Simulation summary

Crystal	Symmetry	System	Method	Remark	Result
ordered Hf$_{0.5}$Zr$_{0.5}$O$_2$	Pc	Hf-site Pt, polar orthorhombic phase, Hf and Zr in alternate (001) planes, charge -3, spin 1/2, about C1 symmetry, nucleus: O with 2 Zr at 2.08 to 2.13 Å and 1 Hf at 2.14 Å, 2.71 Å from the atom with the most spin	hybrid DFT (HSE06)	this charge is never the stable one	principal component of A(¹⁷O) with the smallest absolute value -7.78 MHz; intermediate-magnitude principal value of the ¹⁷O hyperfine tensor -7.79 MHz; ¹⁷O A-tensor eigenvalue of largest magnitude -11.6 MHz; core-polarization contribution to the ¹⁷O isotropic hyperfine coupling constant 0.54 MHz
Co monomer on Cu(111) with a quarter of the first-layer atoms replaced by Cr	-	-	DFT-PBEsol	functionals disagree on its spin; the added element's arrangement is assumed	minimum adatom–Cu distance at the TS of the lowest-barrier hop 2.27 angstrom; height above the topmost atom of the clean surface at the saddle point of the lowest-barrier hop 1.54 angstrom; Bader charge at the saddle point of the lowest-barrier hop 0.04 e; absolute Hirshfeld spin moment of the adatom at the saddle point of the easiest hop 1.78 Bohr magnetons
zinc blende ZnSe	F$\bar{4}$3m	Au in an interstitial position	DD-RSH-CAM	a lower state may be missing; spin-orbit coupling matters here, and is left out; less sure for a partly filled d or f shell; a charge may not be stable; this method missed its lab check	charge-state transition level (+1/0) referenced to the VBM 2.91 eV; charge-state transition level (+1/0) under the CBM 0.17 eV; charge-state transition level (0/−1) referenced to the VBM 2.94 eV; charge-state transition level (0/−1) under the CBM 0.14 eV
amorphous In-Ga mixed oxide with a molar In-to-Ga ratio of 3:1	-	O atom (bonded to 1 In and 2 Ga; 3.63 Å from the defect) at interstitial H (charge -1; as a hydroxyl; nearest metals Ga at 2.3 Å, Ga at 2.4 Å, In at 2.8 Å, In at 3.0 Å and In at 3.1 Å)	DFT (r2SCAN)	such values missed their lab check; a learned potential made the glass; it may ionize in a larger cell; metals trap two of the electrons, and in HSE06 such forms are almost never as stable as charge +1	¹⁷O QCC (C_Q) 5.25 MHz; EFG asymmetry parameter η 0.60
OH-covered β-Ga$_2$O$_3$(010) (terminal hydroxyl density 5.8 nm⁻², bridging hydroxyl density 5.8 nm⁻²)	-	Cl atom (in Cl3Ti; bonded to Ti; accepting an H bond from O) of the adsorbed product of the step O-H* + TiCl4 → O-TiCl3* + HCl, adsorption density 0.73 nm⁻²	r²SCAN ΔSCF on r²SCAN+rVV10 geometries	not checked against measurements; the product may have lower forms	Cl 2p3/2 XPS chemical shift referenced to the Cl atom bonded to Ti in the free TiCl$_4$ molecule -2.03 eV; Cl 2p3/2 CLS in the initial-state approximation, relative to Cl bonded to Ti in isolated TiCl$_4$ molecules -0.89 eV; final-state term of ΔBE(Cl 2p3/2) vs. gas-phase TiCl$_4$ (reference Cl bonded to Ti) -1.14 eV
m-HfO$_2$	-	Hf-site Sn neighboring Hf-site Ta, charge 0, spin 1/2, about C1 symmetry, nucleus: Ta with 7 O at 1.92 to 2.21 Å, part of the defect, 3.45 Å from the atom with the most spin	PBEsol on HSE06 geometries	transition-metal guests' couplings missed their lab check; this charge is never the stable one; the orbital term is left out, and may be large; the isotropic part lacks core polarization	axial component b of the ¹⁸¹Ta hyperfine tensor (A∥ = A$_{iso}$ + 2b) 11.6 MHz
gaseous V(NH2)4	-	name: tetraamidovanadium	binary-encounter-Bethe (BEB) theory on Hartree-Fock orbitals with an ωB97M-V threshold	not checked against measurements; its ionization threshold is unsure	rate coefficient for ionization by electron impact (Maxwell–Boltzmann distribution, k_BT_e = 2 eV) 4e-16 m³/s; rate coefficient for ionization by electron impact (Maxwell–Boltzmann distribution, k_BT_e = 3 eV) 3e-15 m³/s; rate coefficient for ionization by electron impact (Maxwell–Boltzmann distribution, k_BT_e = 5 eV) 1.8e-14 m³/s
antipolar orthorhombic (Pbca) ZrO2 with Na on 6.25% of the cation sites and compensating vacancies on 4.69% of the O sites	-	stress-free, one quasi-random Zr30Na2O61 cell	r²SCAN+rVV10	not checked against measurements	shortest axis of the pseudocubic unit cell 5.031 angstrom; intermediate pseudo-cubic cell parameter 5.134 angstrom; longest edge of the pseudocubic cell 5.249 angstrom
amorphous In-Ga mixed oxide with a molar In-to-Ga ratio of 1:1	-	O atom (bonded to 1 In and 2 Ga; 3.61 Å from the defect) at an O vacancy holding one H (charge +1; as H on metal; the missing O was bonded to 1 In and 2 Ga; nearest metals Ga at 1.9 Å, In at 2.2 Å, Ga at 2.4 Å, Ga at 2.9 Å and Ga at 3.5 Å)	LAK on r²SCAN geometries	such values missed their lab check; a learned potential made the glass	¹⁷O QCC (C_Q) 4.83 MHz
the aqueous cleavage of the Sc-O bond of Sc(OH)F(H2O)-OSc(OH)2(H2O) (a cluster model of Sc2O3) by HF with H3O⁺	-	3 further explicit waters, etchant at 1 mol/L, its parts already together, an alternative to the lowest path found, a path on which the metal first binds the new group	ωB97M-V/SMD//B3LYP-D4	this method missed its lab check; the metal has fewer neighbors than in many solids, so may react far more easily than its film; the metal may hold too few waters; ωB97M-V's barriers on metals are below measured ones; forms with a further bridge, which can be much lower, were left out	ΔG‡(25 °C, largest rise from reactants or any earlier minimum) 54.4 kJ/mol
rhombohedral Bi$_2$Te$_3$	-	Bi-site Nb	hybrid DFT (HSE06)	a charge may not be stable; this method missed its lab check	maximum stable charge state 2 e; lowest stable defect charge state -1 e
h-BN	P6$_3$/mmc	B antisite on the N site neighboring a N monovacancy, at the measured lattice, charge 0, spin 1/2, about Cs symmetry, nucleus: B with 2 N at 1.43 to 1.44 Å and 1 B at 1.58 Å, 1.58 Å from the atom with the most spin	hybrid DFT (HSE06)	in a test radical the isotropic part was over 25% off the all-electron value	A(¹¹B) principal value (smallest in magnitude) -10.3 MHz; intermediate-magnitude principal value of A(¹¹B) -16.6 MHz; largest-magnitude principal value of the ¹¹B hyperfine tensor -18.9 MHz; core contribution to A$_{iso}$(¹¹B) -2.30 MHz